DFT results

crystal; symmetry; system; method; remark; result
reaction Ru(hfac)2(CO)2* → Ru(hfac)2(CO)* + CO* on Ru(0001) precovered with 5.0 H per nm²; -; 1.59 nm² cell, hfac: hexafluoroacetylacetonate; r²SCAN+rVV10//rev-vdW-DF2; "the same calculation in rev-vdW-DF2 missed its lab check on clean surfaces' barriers; the search may have missed a lower arrangement of the layer"; "forward barrier Ea,fwd, referenced to the adsorbed reactant 0.38 eV; coverage-induced shift of the transition-state energy from its clean-surface value, both relative to the gas phase 0.19 eV"
one Ru adatom on free-standing monolayer h-BN with a four-atom hole (one N and its three neighbours) whose 6 rim atoms each carry one H; -; activated state for permeation through the membrane; r²SCAN+rVV10; -; shortest Ru-H distance 1.97 Å
NO adsorbed on the Mo(110) surface with 2.3 preadsorbed Cp ligands per nm²; -; A = 1.75 nm²; rev-vdW-DF2; -; "net adsorbate charge (Bader partitioning of the electron density) -1.44 e; ΔWF on adsorption 0.20 eV; highest adsorbate normal-mode frequency (harmonic approximation) 726 cm-1"
IrO2; P42/mnm, no. 136; zinc diffusion by exchange with a vacancy, substitutional on the Ir site, paired with V_Ir; PBEsol on r²SCAN geometries; "not checked against measurements; a structure wasn't relaxed in its final electronic state"; vacancy–solute binding energy, positive for attraction 0.01 eV